Computed values

compound  space group  system  method  remark  result
Rb2GeS3  C2/m  Al_Ge  r²SCAN+rVV10 with HSE06 band edges  -  ZPL energy for electron capture by the 0 charge state 2.41 eV; lattice reorganization energy λ (e⁻ capture, initial q = 0) 0.77 eV; average vibrational quantum for electron capture by a centre of charge 0 29 meV; lower limit of the Huang-Rhys parameter for electron capture at q = 0 26.9; classical barrier for nonradiative electron capture in the 0 charge state 0.87 eV; PL peak position for radiative electron capture by the 0 charge state 1.64 eV
ZnTaO3  P-1  (102) face, outermost layer O, subsurface O and Zn  r2SCAN  -  vertical relaxation of surface oxygen (negative towards the centre of the slab) -0.11 Å
ZnSe  -  interstitial indium (In_i) diffusion, zinc-blende, charge state +1  RPA+ on r²SCAN's orbitals  this method missed its lab check  migration energy for three-dimensional diffusion 0.22 eV
Ag2MgF8  P2_1/c  (001) face, outermost layer F (out of AgF), subsurface F, Ag (out of AgF), F, F, Mg, F, F, AgF, F, F, AgF and F  r2SCAN  -  vertical relaxation of surface fluorine (negative towards the centre of the slab) -1.14 Å
27R-SiC  R3m  C vacancy, site 3a at 0 0 0.25, in the growth that favours it most  r²SCAN with HSE06 band edges  -  energy of defect formation with the Fermi level at the gap centre 3.43 eV
BaSn2Sb2  R-3m  (01-12) surface, ending in Sn over Sb  r²SCAN+rVV10  -  E_surf 0.46 J/m^2
ordered In0.875Al0.125P  F-43m  V_P, at (0.88, 0.88, 0.88) on a 16e lattice site  r²SCAN+rVV10 with HSE06 band edges  -  donor level (+/0) above Ev 1.05 eV; donor level (+/0) below Ec 0.65 eV; acceptor level (0/-) above Ev 1.10 eV; acceptor level (0/-) below Ec 0.60 eV
AuGeAs  C2  Se_As  DD-RSH-CAM  -  donor level (+/0) above Ev 0.26 eV; donor level (+/0) below Ec 0.00 eV
MgCd7Te8  F-43m  interstitial Te  r²SCAN+rVV10 with HSE06 band edges  -  luminescence band width at room temperature for capture of an electron by the defect with charge +1 0.23 eV
zircon-type YbPO4  -  (110) face, outermost layer 2 O, subsurface YbP  r2SCAN  -  m_loc of the uppermost Yb sites 0.88 Bohr magnetons
M-type HoTaO4  -  V_Ho  r²SCAN with HSE06 band edges  -  ZPL energy for electron capture by the -2 charge state 4.35 eV; lattice reorganization energy λ (e⁻ capture, initial q = -2) 1.40 eV; average vibrational quantum for electron capture by a centre of charge -2 45 meV; lower limit of the Huang-Rhys parameter for electron capture at q = -2 31.0; classical barrier for nonradiative electron capture in the -2 charge state 1.56 eV; PL peak position for radiative electron capture by the -2 charge state 2.95 eV
K6Ti2O7  P21/c  (001) surface, ending in O over K and TiO, from the bulk band edges  HSE06  -  electron affinity (EA) 0.71 eV
wurtsalt ZnZrN2  P3m1  Co on Zr's site  r²SCAN with HSE06 band edges  -  no. of unpaired e⁻ (charge +2) 3; no. of unpaired e⁻ (charge -2) 3; no. of unpaired e⁻ (charge -3) 2
antiperovskite Fe3SnC  Pm-3m  C migration by the interstitial mechanism, path: the easiest  r²SCAN on a learned potential's paths  -  activation barrier for hopping 1.04 eV
KZnP  P6_3/mmc  interstitial phosphorus (P_i) diffusion, path: the easiest  HSE06 on a learned potential's paths  -  activation barrier for hopping 1.29 eV
zinc-blende GaAs  F-43m  B on Ga's site next to C on As's site  r2SCAN  -  lowest energy found at a separation of 4.7 Å relative to the nearest-neighbor pair (charge state -1) -0.36 eV
C15 LuFe2  Fd-3m  (111) surface, ending in half a plane of Fe over Lu  r2SCAN  -  m_loc of the uppermost Fe sites 2.70 Bohr magnetons; m_loc of the uppermost Lu sites 0.28 Bohr magnetons
Ba2Cu3AuSb4  P-4m2  (112) face, outermost layer CuSb, subsurface Ba2CuAuSb2  r2SCAN  -  vacuum work function 3.88 eV
Sc4Ir2Cu  R-3m  (10-11) face, outermost layer Sc, subsurface Ir, Sc and Cu  r2SCAN  -  vacuum work function 3.03 eV
GeV4S8  I-4m2  (001) surface, ending in 4 S over 2 V, from the bulk band edges  HSE06  -  valence band maximum below the vacuum level 6.00 eV
Sn0.952Nb0.048Se2  P-3m1  randomly substituted solid solution  r²SCAN+rVV10  -  volume per atom 26.3 Å³/atom
RbH2PO2  Pnma  (100) face, outermost layer H, subsurface RbPO2, from the bulk band edges  HSE06  -  electron affinity (EA) 0.05 eV
monoclinic HfO2  P21/c  Sn on Hf's site next to W on Hf's site  HSE06  -  double donor level (2+/+) above Ev 2.93 eV; double donor level (2+/+) below Ec 2.76 eV; donor level (+/0) above Ev 3.52 eV; donor level (+/0) below Ec 2.16 eV; transition level (0/2-) above Ev 4.49 eV; transition level (0/2-) below Ec 1.20 eV
LaRhGe2  Cmcm  (131) face, outermost layer Rh, subsurface Ge  r2SCAN  -  half the trace of the surface stress tensor (tensile positive) 0.9 N/m